Simulation summary

compound; system; theory; remark; result
hydroxylated m-ZrO2(-111) slab with 4.5 bridge-bonded OH per nm² of surface; "Cl atom (bonded to Si, and to Zr of the surface; one of 2 alike) of intact adsorbed SiCl4, adsorbate coverage of 0.75 per nm²"; HSE06 ΔSCF on r2SCAN+rVV10 geometries; "its lab check passed, but had no case like this; partly dissociated, with a bond stretched by over 18%; a bond of the surface opens"; Cl 2p3/2 core-level binding energy (CLBE, from the surface's pre-adsorption vacuum level, aligned to one measured peak) 203.28 eV
reaction IrO(MeCp)* → IrO* + (MeCp)* on Ir(100); -; harmonic transition-state theory on r2SCAN+rVV10//rev-vdW-DF2; the same calculation in rev-vdW-DF2 missed its lab check on barriers; common logarithm of the rate constant of the back reaction in s⁻¹ per site, at 300 °C and unit coverages -1.4
the aqueous conversion of [Hg(C2O4)(OH)(H2O)]⁻ (seesaw, singlet, ligand bound by 2 carboxyl O) to [Hg(C2O4)(OH)(H2O)2]⁻ (trigonal bipyramidal, singlet, ligand bound by 2 carboxyl O); "balanced by liquid water; ligand, in any protonation state: oxalate"; ωB97M-V/SMD//B3LYP-D4 with 12 explicit outer waters and a learned potential's vibrations; "not checked against measurements; unsure by about 10 kJ/mol"; standard ΔG at 25 °C 14.0 kJ mol⁻¹
a-In–Ga–Zn–O with cation ratio In:Ga:Zn = 1:3:6; "Zn atom (bonded to 4 O; 2.76 Å from the defect) at an O vacancy (charge +2; the missing O was bonded to 1 Ga and 3 Zn; nearest metals Zn at 2.0 Å, Zn at 2.5 Å, Zn at 2.8 Å, Zn at 2.8 Å and Ga at 3.0 Å)"; HSE06 on r2SCAN geometries; "such values missed their lab check; a learned potential made the glass; includes a lasting rearrangement of the glass"; ⁶⁷Zn NQCC (C_Q) 25.1 MHz
ferroelectric orthorhombic HfO2; pair made of a La-on-Hf substitution and a missing O atom, charge 0, spin 1/2, on the O site with 3 Hf at a mean 2.10 Å, about C1 symmetry, nucleus: Hf with 6 O at 2.04 to 2.20 Å, with the most spin; PBEsol on HSE06 geometries; "hardly checked against measurements for such a metal; the electron may be partly the host's own; the orbital term is left out, and may be large; the isotropic part lacks core polarization"; "A_iso(¹⁷⁷Hf) 166 MHz; dipolar ¹⁷⁷Hf hyperfine coupling constant T (A∥ = a_iso + 2T) 11.9 MHz"
*RuO(OH) → *RuO2 + *H on the Al/Ru-terminated RuAl(110) facet; -; rev-vdW-DF2; this method puts whole depositions too far uphill; ΔE_r (each adsorbed species calculated separately) -0.14 eV
vacancy-compensated La-doped ZrO2 in the antipolar Pbca structure, 6.25% La on cation sites, 1.56% V_O on O sites; epitaxially strained to the (111) plane of the polar phase at -2% biaxial strain, in its own lowest-energy orientation, single Zr30La2O63 SQS; r2SCAN+rVV10; not checked against measurements; "smallest pseudocubic lattice constant 5.025 Å; intermediate pseudocubic lattice parameter 5.086 Å; longest pseudocubic lattice parameter 5.253 Å"
zinc-blende Si0.5Ge0.5; Nb-on-Si substitution, an ordered alloy, charge -1, spin 1, about Td symmetry, nucleus: Nb with 4 Ge at 2.53 Å, part of the defect and with the most spin; r2SCAN on HSE06 geometries; "transition-metal guests' couplings missed their lab check; the orbital term is left out, and may be large; in a test radical the isotropic part was over 25% off the all-electron value"; dipolar ⁹³Nb hyperfine coupling T (A∥ = A_iso + 2T) 0.00 MHz